Relaxed structures from a DFT study of interstitial B at the Si core of the basal 90° Shockley partial in SiC (P63mc)

They can include metastable forms and reference structures, such as a clean host or a free molecule. Learned potentials proposed many of the starting structures, and made any amorphous part.

The defect in the dipole's cell (BC448Si448, charge +1), relaxed in r2SCAN:
897
Lattice="19.5304 -20.1947 -1.4829 17.7455 20.1947 1.5496 0 0 12.3107" pbc="T T T"
C 7.012 -2.981 -0.083
Si 5.335 -2.254 -0.101
C 19.109 -17.97 -0.023
Si 20.908 -17.345 -0.028
C 20.988 -15.451 -0.006
C 15.691 -15.425 -0.001
Si 17.467 -14.801 0.001
Si 22.78 -14.827 -0.002
C 17.501 -12.908 0.018
C 22.817 -12.921 0.022
Si 15.739 -12.276 0.021
Si 21.044 -12.287 0.022
Si 26.39 -12.316 0.044
C 10.429 -10.42 0.028
C 15.736 -10.397 0.036
C 21.052 -10.392 0.038
C 26.4 -10.396 0.048
Si 13.964 -9.778 0.037
Si 19.272 -9.761 0.04
Si 24.619 -9.751 0.045
C 8.648 -7.955 0.007
Si 10.419 -7.357 0.039
C 31.812 -5.313 0.033
Si 6.935 -4.854 -0.032
Si 28.177 -4.582 0.033
C 33.733 -2.808 0.006
C 28.16 -2.6 0.007
Si 31.965 -2.15 -0.003
C 13.94 -7.901 0.052
C 19.248 -7.864 0.057
C 24.614 -7.833 0.056
C 29.973 -7.823 0.05
Si 15.694 -7.258 0.059
Si 21.018 -7.234 0.059
Si 26.398 -7.187 0.055
C 10.411 -5.509 0.062
C 15.641 -5.375 0.081
C 20.962 -5.342 0.075
C 26.381 -5.264 0.06
Si 12.136 -4.819 0.083
Si 17.387 -4.728 0.082
Si 22.729 -4.701 0.074
C 12.081 -2.934 0.129
C 17.271 -2.835 0.102
C 22.606 -2.806 0.091
Si 15.474 -2.218 0.117
Si 20.774 -2.189 0.094
Si 26.211 -2.11 0.071
C 15.247 -0.333 0.143
C 20.542 -0.306 0.102
C 25.759 -0.269 0.121
Si 18.745 0.323 0.107
Si 23.966 0.357 0.125
Si 10.318 -2.408 0.155
Si 13.42 0.279 0.193
C 9.895 -0.574 0.451
C 8.308 -0.559 1.101
C 4.439 -2.877 1.45
Si 7.889 -2.392 1.442
C 2.935 -0.319 1.419
C 29.539 -0.175 1.416
Si 4.763 0.292 1.369
C 4.941 2.183 1.433
Si 6.78 2.767 1.439
Si 18.254 -17.331 1.518
C 23.66 -15.471 1.533
C 18.334 -15.44 1.535
Si 14.838 -14.777 1.542
Si 20.116 -14.811 1.537
Si 7.767 -7.352 1.539
C 7.779 -5.497 1.522
C 30.989 -2.75 1.546
Si 2.716 -2.215 1.455
Si 34.673 -2.184 1.539
Si 29.198 -2.051 1.518
C 34.882 -0.291 1.512
Si 36.69 0.334 1.514
Si 31.39 0.396 1.478
C 31.581 2.278 1.527
Si 33.365 2.883 1.533
Si 28.179 3.003 1.54
C 6.822 4.677 1.494
C 12.207 9.78 1.55
Si 10.43 10.438 1.542
C 15.801 12.31 1.533
C 21.101 12.281 1.535
Si 17.586 12.931 1.53
Si 22.872 12.885 1.536
Si 12.243 12.975 1.53
C 17.646 14.824 1.51
C 22.909 14.761 1.513
Si 14.101 15.486 1.51
Si 19.438 15.451 1.504
C 19.557 17.348 1.475
Si 17.815 17.995 1.479
C 14.858 -12.895 1.558
C 20.154 -12.912 1.557
C 25.49 -12.945 1.576
Si 13.094 -12.27 1.559
Si 18.387 -12.281 1.559
Si 23.714 -12.296 1.566
C 13.089 -10.406 1.571
C 18.389 -10.393 1.576
C 23.726 -10.389 1.58
Si 11.314 -9.807 1.569
Si 16.614 -9.763 1.578
Si 21.941 -9.757 1.58
Si 27.292 -9.75 1.59
C 11.301 -7.946 1.578
C 16.587 -7.874 1.595
C 21.925 -7.853 1.595
C 27.295 -7.818 1.594
Si 13.052 -7.297 1.593
Si 18.349 -7.243 1.599
Si 23.702 -7.217 1.597
Si 29.08 -7.175 1.587
C 13.017 -5.425 1.618
C 18.291 -5.355 1.617
C 23.657 -5.316 1.61
C 29.09 -5.232 1.577
Si 9.541 -4.918 1.602
Si 14.749 -4.752 1.625
Si 20.048 -4.716 1.618
Si 25.435 -4.672 1.6
Si 30.925 -4.657 1.569
C 19.926 -2.821 1.635
C 25.333 -2.77 1.609
Si 18.115 -2.201 1.642
Si 23.453 -2.161 1.63
Si 21.366 0.334 1.642
Si 26.391 0.567 1.597
C 10.508 2.085 1.647
C 15.932 2.203 1.642
C 21.24 2.228 1.628
C 26.429 2.381 1.6
Si 12.301 2.77 1.643
Si 17.693 2.838 1.629
Si 22.977 2.877 1.622
C 12.236 4.673 1.601
C 17.612 4.726 1.604
C 22.921 4.756 1.602
C 28.18 4.85 1.559
Si 8.628 5.287 1.56
Si 14.019 5.332 1.599
Si 19.376 5.365 1.599
Si 24.666 5.419 1.598
Si 29.951 5.447 1.554
C 8.637 7.221 1.553
C 13.992 7.241 1.576
C 19.339 7.257 1.579
C 24.646 7.289 1.582
C 29.954 7.314 1.569
Si 12.204 7.865 1.568
Si 17.557 7.88 1.575
Si 22.87 7.89 1.578
Si 28.181 7.919 1.571
C 17.551 9.771 1.556
C 22.858 9.761 1.562
Si 15.777 10.408 1.551
Si 21.09 10.395 1.555
Si 26.398 10.378 1.568
C 9.556 -3.088 1.665
C 14.648 -2.859 1.654
Si 12.863 -2.26 1.677
C 17.907 -0.316 1.654
C 23.145 -0.286 1.658
Si 16.095 0.309 1.673
C 12.573 -0.377 1.759
Si 10.701 0.186 1.89
Si 7.493 0.206 2.748
C 5.621 -0.361 2.879
Si 20.909 -17.345 3.05
Si 6.935 -4.854 3.046
C 7.012 -2.981 2.994
Si 5.334 -2.254 2.976
C 32.236 -0.257 3.019
C 25.638 -0.249 3.026
Si 2.079 0.321 2.966
Si 34.044 0.352 3.045
Si 28.894 0.528 3.011
C 7.686 2.105 2.968
C 2.246 2.213 2.988
Si 4.06 2.826 2.98
Si 5.933 5.332 3.034
C 20.291 14.806 3.047
Si 22.072 15.421 3.043
Si 16.781 15.465 3.046
C 16.896 17.364 3.023
C 19.111 -17.969 3.054
C 20.989 -15.45 3.072
C 15.7 -15.419 3.077
Si 17.473 -14.797 3.078
Si 22.781 -14.827 3.076
C 17.504 -12.905 3.095
C 22.817 -12.921 3.1
Si 15.742 -12.272 3.097
Si 21.045 -12.286 3.1
Si 26.39 -12.315 3.122
C 10.429 -10.417 3.105
C 15.737 -10.394 3.113
C 21.053 -10.39 3.116
C 26.4 -10.395 3.126
Si 13.964 -9.777 3.114
Si 19.273 -9.76 3.118
Si 24.619 -9.75 3.123
C 8.647 -7.954 3.084
C 13.94 -7.9 3.13
C 19.249 -7.863 3.135
C 24.615 -7.83 3.134
C 29.973 -7.822 3.128
Si 10.419 -7.357 3.116
Si 15.694 -7.258 3.137
Si 21.019 -7.233 3.137
Si 26.398 -7.183 3.135
C 10.411 -5.509 3.139
C 26.38 -5.251 3.142
C 31.813 -5.313 3.109
Si 28.183 -4.594 3.118
C 33.736 -2.809 3.083
C 28.18 -2.593 3.095
Si 26.209 -2.179 3.147
Si 31.97 -2.146 3.076
C 34.213 2.242 3.066
C 28.997 2.376 3.084
Si 9.544 2.693 3.138
Si 30.775 2.941 3.077
C 9.528 4.627 3.117
C 14.933 4.711 3.143
C 20.274 4.736 3.142
C 25.557 4.799 3.14
C 30.811 4.811 3.092
Si 11.32 5.297 3.13
Si 16.706 5.354 3.138
Si 22.027 5.38 3.138
Si 27.307 5.459 3.106
C 11.311 7.222 3.108
C 16.671 7.252 3.117
C 21.996 7.263 3.119
C 27.296 7.318 3.108
Si 9.532 7.865 3.093
Si 14.884 7.873 3.112
Si 20.219 7.883 3.115
Si 25.522 7.909 3.115
C 9.537 9.79 3.081
C 14.882 9.773 3.092
C 20.208 9.765 3.097
C 25.512 9.768 3.107
Si 13.106 10.417 3.086
Si 18.439 10.403 3.092
Si 23.738 10.383 3.099
C 13.127 12.331 3.071
C 18.459 12.298 3.072
C 23.74 12.256 3.08
Si 14.922 12.945 3.068
Si 20.236 12.917 3.07
C 14.977 14.843 3.051
C 15.641 -5.375 3.159
C 20.965 -5.339 3.153
Si 12.136 -4.819 3.161
Si 17.388 -4.728 3.16
Si 22.731 -4.697 3.156
C 12.081 -2.934 3.207
C 17.272 -2.835 3.181
C 22.613 -2.8 3.176
Si 10.318 -2.408 3.232
Si 15.475 -2.218 3.195
Si 20.778 -2.188 3.176
C 15.247 -0.333 3.222
C 20.554 -0.304 3.193
Si 18.75 0.323 3.192
Si 23.935 0.375 3.206
C 13.242 2.171 3.195
C 18.598 2.215 3.172
C 23.866 2.256 3.171
Si 15.014 2.819 3.177
Si 20.348 2.852 3.165
Si 25.584 2.934 3.187
Si 13.421 0.279 3.271
B 27.043 -0.057 3.417
C 9.894 -0.574 3.529
C 8.308 -0.559 4.179
Si 4.762 0.292 4.446
C 4.439 -2.877 4.527
Si 7.889 -2.392 4.519
Si 2.716 -2.214 4.533
C 2.934 -0.319 4.496
C 29.702 -0.178 4.533
C 4.941 2.184 4.51
Si 6.78 2.768 4.517
C 18.011 19.891 4.533
Si 18.26 -17.329 4.598
C 23.66 -15.471 4.611
C 18.337 -15.438 4.614
Si 14.853 -14.761 4.621
Si 20.118 -14.81 4.615
C 14.866 -12.884 4.636
C 20.155 -12.911 4.635
Si 13.098 -12.266 4.638
Si 18.388 -12.28 4.637
Si 23.715 -12.295 4.644
C 13.089 -10.403 4.65
Si 11.314 -9.806 4.647
Si 7.766 -7.351 4.616
C 7.779 -5.496 4.599
Si 30.932 -4.659 4.648
C 31.007 -2.758 4.627
Si 34.677 -2.184 4.616
Si 29.231 -2.037 4.629
C 34.888 -0.29 4.587
Si 36.693 0.334 4.591
Si 31.47 0.395 4.577
C 31.609 2.285 4.609
Si 33.381 2.89 4.61
Si 28.201 3.038 4.649
C 6.822 4.677 4.572
C 28.19 4.875 4.64
Si 8.628 5.287 4.637
Si 29.961 5.46 4.637
C 8.637 7.221 4.631
C 29.958 7.324 4.647
Si 12.204 7.865 4.645
Si 28.182 7.922 4.648
C 12.207 9.78 4.627
C 17.551 9.771 4.634
C 22.858 9.762 4.639
Si 10.43 10.438 4.62
Si 15.777 10.408 4.628
Si 21.089 10.395 4.633
Si 26.398 10.379 4.645
C 15.801 12.31 4.609
C 21.101 12.281 4.613
Si 17.586 12.931 4.607
Si 22.872 12.885 4.613
Si 12.244 12.976 4.607
C 17.646 14.824 4.587
C 22.909 14.761 4.59
Si 14.102 15.486 4.587
Si 19.437 15.451 4.581
C 19.557 17.348 4.551
Si 17.815 17.995 4.556
C 25.49 -12.944 4.653
C 18.389 -10.392 4.654
C 23.726 -10.388 4.658
Si 16.614 -9.763 4.656
Si 21.943 -9.755 4.658
Si 27.292 -9.748 4.668
C 11.301 -7.945 4.656
C 16.587 -7.874 4.673
C 21.928 -7.849 4.673
C 27.296 -7.816 4.672
Si 13.052 -7.297 4.671
Si 18.35 -7.243 4.677
Si 23.706 -7.211 4.676
Si 29.081 -7.173 4.667
C 13.017 -5.425 4.695
C 18.292 -5.355 4.695
C 23.664 -5.307 4.69
C 29.094 -5.231 4.658
Si 9.541 -4.918 4.679
Si 14.749 -4.752 4.702
Si 20.048 -4.715 4.697
Si 25.441 -4.648 4.693
C 9.556 -3.088 4.743
C 14.647 -2.86 4.732
C 19.927 -2.822 4.715
C 25.349 -2.725 4.711
Si 18.116 -2.202 4.72
Si 23.469 -2.155 4.718
C 17.908 -0.317 4.734
Si 21.391 0.337 4.737
C 10.508 2.085 4.724
C 15.933 2.202 4.72
C 21.245 2.228 4.708
C 26.473 2.368 4.742
Si 12.3 2.77 4.721
Si 17.694 2.838 4.708
Si 22.98 2.877 4.711
C 12.236 4.673 4.678
C 17.612 4.726 4.682
C 22.922 4.756 4.68
Si 14.018 5.333 4.676
Si 19.376 5.366 4.677
Si 24.666 5.423 4.672
C 13.991 7.241 4.653
C 19.339 7.257 4.657
C 24.646 7.292 4.655
Si 17.557 7.88 4.653
Si 22.87 7.891 4.654
Si 12.863 -2.26 4.755
C 12.572 -0.377 4.837
C 23.196 -0.281 4.76
Si 16.095 0.309 4.751
Si 10.701 0.186 4.968
Si 26.865 0.607 5.247
Si 7.492 0.206 5.826
C 5.62 -0.36 5.956
Si 2.079 0.321 6.044
C 7.686 2.105 6.046
C 19.113 -17.968 6.135
Si 20.91 -17.344 6.129
Si 6.935 -4.854 6.123
C 7.011 -2.981 6.072
Si 5.334 -2.254 6.054
C 32.282 -0.262 6.115
Si 34.067 0.351 6.133
Si 28.98 0.599 6.068
C 2.246 2.213 6.066
C 34.222 2.243 6.147
Si 4.06 2.826 6.058
Si 5.933 5.332 6.112
C 13.127 12.331 6.148
C 18.458 12.299 6.149
Si 14.922 12.944 6.145
Si 20.235 12.917 6.147
C 14.978 14.841 6.128
C 20.29 14.806 6.125
Si 22.071 15.421 6.12
Si 16.782 15.465 6.123
C 16.899 17.363 6.1
C 15.702 -15.418 6.156
C 20.989 -15.45 6.15
Si 17.475 -14.797 6.157
Si 22.781 -14.826 6.154
C 17.505 -12.904 6.174
C 22.817 -12.92 6.178
Si 15.743 -12.27 6.178
Si 21.045 -12.286 6.177
Si 26.39 -12.315 6.199
C 10.429 -10.415 6.183
C 15.738 -10.393 6.192
C 21.053 -10.39 6.194
C 26.4 -10.395 6.203
Si 13.964 -9.776 6.193
Si 19.273 -9.76 6.196
Si 24.62 -9.749 6.2
C 8.647 -7.953 6.162
C 13.94 -7.899 6.208
C 19.249 -7.863 6.212
C 24.616 -7.829 6.212
C 29.974 -7.822 6.206
Si 10.419 -7.357 6.194
Si 15.694 -7.258 6.215
Si 21.02 -7.232 6.215
Si 26.399 -7.178 6.213
C 10.411 -5.509 6.217
C 15.641 -5.375 6.236
C 20.965 -5.34 6.231
C 31.816 -5.316 6.188
C 26.384 -5.248 6.221
Si 12.136 -4.819 6.238
Si 17.387 -4.728 6.238
Si 22.732 -4.696 6.235
Si 28.184 -4.573 6.197
C 33.747 -2.813 6.162
C 28.178 -2.586 6.175
Si 31.986 -2.148 6.157
C 18.6 2.215 6.249
C 23.872 2.26 6.249
C 29.074 2.449 6.171
Si 9.544 2.693 6.215
Si 20.349 2.852 6.243
Si 30.818 2.978 6.159
C 9.528 4.628 6.194
C 14.933 4.711 6.221
C 20.274 4.737 6.219
C 25.551 4.83 6.214
C 30.836 4.841 6.17
Si 11.32 5.298 6.208
Si 16.706 5.354 6.216
Si 22.028 5.381 6.216
Si 27.306 5.473 6.184
C 11.311 7.222 6.186
C 16.671 7.253 6.194
C 21.996 7.265 6.196
C 27.297 7.328 6.186
Si 9.531 7.866 6.17
Si 14.884 7.874 6.189
Si 20.219 7.883 6.192
Si 25.521 7.912 6.191
C 9.537 9.791 6.159
C 14.882 9.773 6.17
C 20.208 9.766 6.175
C 25.511 9.77 6.184
Si 13.106 10.417 6.164
Si 18.438 10.403 6.169
Si 23.738 10.385 6.176
C 23.739 12.257 6.158
C 12.081 -2.934 6.284
C 17.271 -2.836 6.258
C 22.616 -2.801 6.253
Si 10.318 -2.408 6.31
Si 15.474 -2.219 6.272
Si 20.782 -2.189 6.255
Si 26.232 -2.081 6.265
C 15.246 -0.334 6.299
C 20.561 -0.306 6.272
Si 13.42 0.279 6.348
Si 18.755 0.323 6.269
Si 24.038 0.371 6.302
C 13.241 2.171 6.272
Si 15.014 2.819 6.254
Si 25.572 2.976 6.258
C 25.822 -0.243 6.442
C 9.894 -0.574 6.606
C 8.308 -0.559 7.256
Si 4.761 0.292 7.524
C 4.438 -2.877 7.606
Si 7.889 -2.392 7.597
Si 2.716 -2.214 7.611
C 2.933 -0.318 7.574
C 29.699 -0.192 7.578
Si 31.471 0.393 7.647
C 4.941 2.184 7.588
Si 6.78 2.768 7.594
C 6.822 4.677 7.649
C 19.557 17.348 7.629
Si 17.816 17.995 7.634
C 18.012 19.892 7.612
Si 18.259 -17.33 7.678
C 23.661 -15.471 7.689
C 18.336 -15.439 7.693
Si 14.843 -14.772 7.697
Si 20.118 -14.811 7.693
C 14.861 -12.891 7.712
C 20.155 -12.912 7.713
C 25.49 -12.944 7.731
Si 13.096 -12.267 7.716
Si 18.387 -12.281 7.716
Si 23.715 -12.296 7.722
C 13.089 -10.404 7.728
C 18.389 -10.393 7.732
C 23.726 -10.389 7.735
Si 11.313 -9.806 7.725
Si 16.614 -9.763 7.735
Si 21.942 -9.756 7.736
Si 27.292 -9.748 7.745
C 11.301 -7.946 7.734
C 27.297 -7.817 7.748
Si 7.766 -7.351 7.694
Si 13.052 -7.297 7.749
Si 29.081 -7.171 7.743
C 7.779 -5.496 7.677
C 29.096 -5.232 7.733
Si 30.932 -4.66 7.725
C 31.01 -2.759 7.702
Si 34.68 -2.185 7.696
Si 29.227 -2.047 7.687
C 34.898 -0.291 7.676
Si 36.698 0.334 7.674
C 31.616 2.283 7.689
Si 33.386 2.89 7.692
Si 28.188 3.04 7.71
C 28.186 4.88 7.715
Si 8.628 5.288 7.715
Si 24.662 5.433 7.749
Si 29.96 5.462 7.711
C 8.637 7.221 7.709
C 13.992 7.241 7.731
C 19.339 7.257 7.734
C 24.644 7.299 7.733
C 29.958 7.327 7.724
Si 12.204 7.865 7.723
Si 17.557 7.88 7.73
Si 22.868 7.894 7.732
Si 28.183 7.926 7.726
C 12.207 9.78 7.705
C 17.551 9.771 7.711
C 22.856 9.764 7.717
Si 10.431 10.438 7.697
Si 15.777 10.408 7.706
Si 21.088 10.396 7.711
Si 26.397 10.38 7.722
C 15.801 12.31 7.687
C 21.1 12.282 7.69
Si 17.586 12.931 7.685
Si 22.871 12.886 7.691
Si 12.245 12.974 7.685
C 17.646 14.824 7.665
C 22.909 14.762 7.668
Si 14.106 15.484 7.665
Si 19.438 15.451 7.659
C 16.587 -7.874 7.751
C 21.927 -7.851 7.751
Si 18.349 -7.243 7.754
Si 23.705 -7.213 7.754
C 13.016 -5.425 7.773
C 18.291 -5.356 7.772
C 23.663 -5.313 7.767
Si 9.541 -4.918 7.757
Si 14.748 -4.752 7.78
Si 20.047 -4.716 7.774
Si 25.441 -4.651 7.771
C 9.556 -3.088 7.821
C 14.647 -2.86 7.809
C 19.926 -2.824 7.79
C 25.348 -2.754 7.792
Si 12.863 -2.26 7.832
Si 18.115 -2.202 7.796
Si 23.48 -2.16 7.794
C 17.907 -0.317 7.808
C 23.211 -0.28 7.829
Si 16.094 0.309 7.827
Si 21.405 0.337 7.809
C 10.508 2.085 7.802
C 15.933 2.202 7.797
C 21.246 2.228 7.784
C 26.451 2.383 7.784
Si 12.3 2.77 7.799
Si 17.693 2.838 7.784
Si 22.982 2.876 7.783
C 12.236 4.674 7.756
C 17.612 4.727 7.759
C 22.921 4.758 7.757
Si 14.018 5.333 7.754
Si 19.375 5.366 7.754
C 12.572 -0.377 7.914
Si 10.701 0.186 8.045
Si 26.644 0.534 8.015
Si 7.492 0.206 8.904
C 5.621 -0.361 9.034
Si 28.852 0.553 9.032
C 7.011 -2.981 9.149
Si 5.334 -2.254 9.132
Si 2.079 0.321 9.124
C 7.686 2.105 9.123
C 2.246 2.213 9.146
Si 4.06 2.826 9.136
C 19.11 -17.97 9.214
Si 20.908 -17.345 9.207
C 20.988 -15.451 9.228
C 15.694 -15.423 9.233
Si 17.469 -14.8 9.234
Si 22.781 -14.827 9.232
C 8.647 -7.954 9.24
Si 6.935 -4.854 9.201
C 33.743 -2.812 9.24
C 28.172 -2.597 9.244
Si 31.98 -2.15 9.233
C 32.265 -0.263 9.193
Si 34.058 0.351 9.213
C 34.221 2.241 9.228
C 29.022 2.4 9.228
Si 30.784 2.95 9.227
C 30.82 4.821 9.244
Si 5.933 5.332 9.19
Si 9.532 7.866 9.248
C 9.538 9.79 9.236
C 14.883 9.773 9.248
Si 13.106 10.417 9.242
Si 18.438 10.403 9.247
C 13.128 12.33 9.227
C 18.458 12.299 9.227
C 23.739 12.257 9.235
Si 14.922 12.944 9.224
Si 20.235 12.918 9.225
C 14.979 14.84 9.207
C 20.29 14.806 9.203
Si 22.071 15.421 9.198
Si 16.783 15.464 9.201
C 16.902 17.362 9.179
C 17.502 -12.907 9.251
C 22.817 -12.921 9.255
Si 15.74 -12.274 9.254
Si 21.044 -12.287 9.255
Si 26.391 -12.315 9.277
C 10.429 -10.417 9.262
C 15.737 -10.396 9.27
C 21.053 -10.391 9.271
C 26.4 -10.396 9.281
Si 13.963 -9.778 9.271
Si 19.272 -9.761 9.274
Si 24.62 -9.75 9.278
C 13.94 -7.9 9.286
C 19.248 -7.864 9.29
C 24.615 -7.832 9.289
C 29.974 -7.823 9.283
Si 10.419 -7.357 9.272
Si 15.694 -7.259 9.293
Si 21.019 -7.234 9.292
Si 26.399 -7.183 9.289
C 10.411 -5.509 9.295
C 15.641 -5.375 9.314
C 20.963 -5.342 9.308
C 26.384 -5.26 9.297
C 31.815 -5.316 9.266
Si 12.136 -4.819 9.316
Si 17.387 -4.729 9.315
Si 22.73 -4.699 9.309
Si 28.18 -4.578 9.269
C 17.27 -2.836 9.334
C 22.61 -2.804 9.326
Si 15.474 -2.219 9.349
Si 20.78 -2.19 9.328
Si 26.22 -2.083 9.332
C 20.556 -0.307 9.339
Si 18.752 0.322 9.342
C 13.241 2.171 9.35
C 18.598 2.215 9.325
C 23.867 2.258 9.324
Si 9.544 2.693 9.293
Si 15.013 2.819 9.332
Si 20.348 2.852 9.318
Si 25.571 2.971 9.312
C 9.528 4.628 9.272
C 14.933 4.711 9.298
C 20.273 4.737 9.296
C 25.548 4.83 9.287
Si 11.32 5.297 9.286
Si 16.706 5.354 9.293
Si 22.026 5.382 9.291
Si 27.302 5.473 9.258
C 11.311 7.222 9.264
C 16.671 7.253 9.272
C 21.996 7.266 9.273
C 27.295 7.329 9.264
Si 14.884 7.873 9.267
Si 20.218 7.884 9.27
Si 25.52 7.915 9.269
C 20.208 9.766 9.252
C 25.511 9.772 9.262
Si 23.737 10.385 9.254
C 12.081 -2.934 9.362
Si 10.318 -2.408 9.388
C 15.245 -0.334 9.375
Si 13.42 0.279 9.425
Si 24.029 0.367 9.38
C 25.823 -0.228 9.473
C 9.894 -0.574 9.684
C 8.308 -0.559 10.334
C 29.621 -0.192 10.612
Si 4.762 0.292 10.602
C 4.439 -2.877 10.683
Si 7.889 -2.392 10.675
Si 2.716 -2.215 10.689
C 2.935 -0.319 10.653
Si 31.417 0.39 10.704
C 4.942 2.184 10.666
Si 6.78 2.768 10.672
C 6.822 4.677 10.727
C 17.646 14.824 10.744
C 22.909 14.762 10.746
Si 14.104 15.484 10.743
Si 19.438 15.451 10.737
C 19.558 17.348 10.708
Si 17.816 17.995 10.713
C 18.013 19.892 10.695
Si 18.251 -17.332 10.754
C 23.661 -15.471 10.767
C 18.332 -15.441 10.77
Si 14.837 -14.775 10.774
Si 20.115 -14.812 10.771
C 14.858 -12.894 10.79
C 20.153 -12.913 10.79
C 25.49 -12.945 10.809
Si 13.093 -12.272 10.793
Si 18.386 -12.283 10.793
Si 23.714 -12.296 10.799
C 13.088 -10.407 10.806
C 18.389 -10.394 10.809
C 23.726 -10.39 10.813
Si 11.313 -9.807 10.803
Si 16.614 -9.765 10.812
Si 21.942 -9.757 10.814
Si 27.292 -9.75 10.823
C 11.301 -7.947 10.812
C 16.586 -7.876 10.829
C 21.925 -7.853 10.828
C 27.297 -7.821 10.826
Si 7.766 -7.352 10.772
Si 13.052 -7.298 10.826
Si 18.349 -7.244 10.832
Si 23.703 -7.216 10.83
Si 29.08 -7.173 10.82
C 7.779 -5.497 10.755
C 18.29 -5.356 10.85
C 23.659 -5.317 10.843
C 29.092 -5.235 10.81
Si 9.541 -4.918 10.835
Si 25.438 -4.661 10.838
Si 30.927 -4.66 10.801
C 30.999 -2.757 10.778
Si 34.675 -2.185 10.774
Si 29.21 -2.052 10.751
C 34.884 -0.291 10.757
Si 36.691 0.334 10.754
C 31.595 2.277 10.759
Si 33.371 2.885 10.765
Si 28.172 3.027 10.773
C 12.236 4.673 10.834
C 17.612 4.727 10.836
C 22.92 4.759 10.833
C 28.181 4.87 10.787
Si 8.628 5.287 10.793
Si 14.019 5.332 10.832
Si 19.375 5.366 10.831
Si 24.66 5.433 10.822
Si 29.953 5.454 10.786
C 8.637 7.221 10.786
C 13.992 7.241 10.809
C 19.339 7.257 10.812
C 24.643 7.299 10.811
C 29.956 7.32 10.801
Si 12.204 7.865 10.801
Si 17.557 7.88 10.808
Si 22.868 7.894 10.81
Si 28.182 7.922 10.804
C 12.207 9.78 10.783
C 17.551 9.771 10.789
C 22.856 9.764 10.795
Si 10.431 10.438 10.775
Si 15.777 10.408 10.784
Si 21.089 10.396 10.788
Si 26.397 10.379 10.801
C 15.801 12.31 10.766
C 21.1 12.282 10.768
Si 17.586 12.931 10.763
Si 22.872 12.886 10.769
Si 12.244 12.974 10.763
C 13.016 -5.425 10.851
Si 14.748 -4.752 10.858
Si 20.046 -4.717 10.85
C 9.556 -3.088 10.898
C 14.647 -2.86 10.887
C 19.924 -2.824 10.865
C 25.337 -2.765 10.856
Si 12.863 -2.26 10.91
Si 18.114 -2.202 10.873
Si 23.468 -2.167 10.865
C 17.904 -0.317 10.883
C 23.176 -0.288 10.891
Si 16.093 0.309 10.903
Si 21.383 0.337 10.878
C 10.508 2.085 10.879
C 15.932 2.203 10.874
C 21.24 2.228 10.859
C 26.432 2.387 10.85
Si 12.3 2.77 10.876
Si 17.693 2.839 10.861
Si 22.976 2.877 10.853
C 12.572 -0.377 10.992
Si 26.613 0.539 11.02
Si 10.701 0.186 11.123
Si 7.493 0.206 11.981
C 5.622 -0.361 12.112
Si 28.802 0.555 12.1
Si 2.079 0.321 12.201
C 7.686 2.105 12.201
C 2.246 2.213 12.223
Si 4.061 2.826 12.213
C 32.216 -0.26 12.265
Si 34.033 0.351 12.288
C 34.207 2.24 12.304
C 29.01 2.394 12.295
Si 30.773 2.946 12.299
C 9.528 4.627 12.35
C 30.814 4.815 12.321
Si 5.933 5.332 12.267
Si 27.304 5.463 12.336
C 11.311 7.222 12.341
C 16.671 7.252 12.35
C 27.297 7.32 12.342
Si 9.532 7.865 12.326
Si 14.884 7.873 12.345
Si 20.219 7.883 12.348
Si 25.521 7.908 12.349
C 9.538 9.79 12.314
C 14.882 9.773 12.326
C 20.208 9.765 12.33
C 25.511 9.767 12.341
Si 13.106 10.417 12.32
Si 18.438 10.403 12.325
Si 23.738 10.383 12.332
C 13.127 12.331 12.305
C 18.458 12.298 12.305
C 23.74 12.256 12.313
Si 14.922 12.944 12.302
Si 20.235 12.917 12.303
C 14.977 14.842 12.285
C 20.291 14.806 12.281
Si 22.072 15.421 12.276
Si 16.782 15.465 12.279
C 16.898 17.363 12.258
C 13.241 2.171 12.427
C 18.597 2.215 12.403
C 23.859 2.254 12.398
Si 9.544 2.693 12.371
Si 15.014 2.819 12.41
Si 20.346 2.853 12.396
Si 25.556 2.983 12.369
C 14.933 4.711 12.376
C 20.274 4.737 12.374
C 25.545 4.831 12.363
Si 11.32 5.297 12.363
Si 16.706 5.354 12.371
Si 22.028 5.381 12.369
C 21.997 7.265 12.352
C 18.013 19.891 13.77
